DFT results

When ZnS (P6222) is calculated with PBEsol, the lowest optical phonon frequency at Γ (imaginary shown as negative) is 50.21 cm^-1 and the mean electronic dielectric constant ε<sub>∞</sub> is 7.861. When ZnS (phase not stated) is measured, the electronic permittivity is 5.2 (optical dielectric constant). We ran PBE on a two-dimensional (2D) nanosheet of HgSnSeTe (in-plane ε<sub>xx</sub> = ε<sub>yy</sub> = +1.5%) (remark: doubtful) and found that its electron affinity χ is 4.55 eV. We ran PBE+D3 on a two-dimensional (2D) nanosheet of BiSbN<sub>2</sub>F<sub>2</sub> (fixed BiAsN<sub>2</sub>F<sub>2</sub> cell) and found that its electron affinity χ is 4.64 eV. We ran rev-vdW-DF2 on MoPtSe<sub>4</sub> (P2/m, monoclinic) and found that its average DOS within approximately ±0.2 eV of the Fermi level is 0.615 states/eV per atom. We ran HSE06 on SrSc2SnO6 (R32) and found that its theoretical bandgap is 2.78 eV. We ran LDA on Cd6SSe3Te2 (C2/m) and found that its average volume per atom is 23.2 Å³ per atom. We ran LDA on Cd<sub>4</sub>Se<sub>3</sub>Te (P3m1, trigonal) (-1.2% isotropic strain within the (0001) plane) and found that its E(ε) − E(0) is 2.255 meV/atom and its mean biaxial stress (tension positive) is -1.041 GPa. When VZrHfN<sub>3</sub> (P-3m1, trigonal) (P-3m1-ordered, unlike-pair fraction 0%) is calculated with PBEsol (remark: doubtful: it includes the strain energy of another functional's geometry), the energy relative to the ordered P3m1 structure is 3.966 meV/atom.